## Cu₂MgP₂O₈ (space group C2, no. 5), neutral V_Cu center (site 1 of 2), 52 atoms per supercell, pure elements as reference
r2SCAN+D3(BJ) results
remark: doubtful: it includes the strain energy of another functional's geometry
energy of formation: 2.79 eV

## MgLa2N2 (space group I4/mmm)
PET-OMat-S (machine-learned potential) results
shear modulus (VRH average): 48.93 GPa
Hill-averaged Young's modulus: 122.3 GPa
second-order elastic constant C11: 155.5 GPa
second-order elastic constant C12: 58.97 GPa
second-order elastic constant C13: 51.81 GPa
second-order elastic constant C33: 109.8 GPa

## (101) Pd₃Sc₂Mg surface (space group P4/mmm, no. 123), slab thickness = 9.3 Å
optB88-vdW results
DOS near EF (about ±0.2 eV): 0.582 states/eV per atom

## (110) Zn₂PdNb surface (space group P4/mmm, no. 123), slab thickness = 6.1 Å
DFT-r2SCAN results
⟨dNN⟩: 2.598 angstrom
film thickness measured between the outermost atomic centers: 4.303 angstrom
shortest nearest-neighbor distance: 2.532 angstrom

## Zn₂HgBeS₄ (space group R3m, no. 160), Cu_Zn center (site 2 of 2), 1-in-8 replacement
DFT (LDA) results
remark: doubtful: the moment doesn't fit the electron count, so bands are partly filled on this k-mesh
net spin magnetic moment per cell: 0.555 μ_B
highest spin moment of any atom: 0.117 μ_B

## NiPdCo₄Fe₆ (space group P4mm, no. 99), Mn_Co center (next to 5 Co and 8 Fe), x_Mn = 25%
DFT-PBEsol results
DOS near EF (about ±0.4 eV): 1.058 states/eV per atom
degree of spin polarisation around EF: -37.86 %
net spin magnetic moment per cell: 22.31 μ_B
highest spin moment of any atom: 2.853 μ_B

## (0001) alpha-Co surface (space group P6₃/mmc, no. 194), slab thickness = 17.9 Å
DFT-PBEsol results
net magnetic moment μ: 1.59 μ_B/atom

## OsMnTa₂ (space group P4/mmm, no. 123)
DFT-r2SCAN results
cell volume per atom: 15.1 Å³/atom